Calculated properties

We ran a mean-field microkinetic model on r²SCAN+rVV10//rev-vdW-DF2 (worse than guessing on published processes) on thermal ALD of Ru on the Ru(10-11) surface from cyclopentadienyl ethyl(dicarbonyl)ruthenium and NH3 (doses: 10 Pa for 2 s then 100 Pa for 10 s, with 5 s purges) (remark: this model missed its lab check; the model has no sink for the precursor's carbon, so any that stays limits growth; no growth of Ru, with solid C favoured; that may be false, as this functional puts deposition too far uphill) and found that its net Ru growth per cycle at 100 °C is 0.00 atoms/nm², its net Ru growth per cycle at 200 °C is 0.00 atoms/nm² and its net Ru growth per cycle at 300 °C is 0.00 atoms/nm².